NaAlSi in P4/nmm, -2% biaxial strain in the (001) plane / PBEsol / out-of-plane strain normal to (001) 1.174 %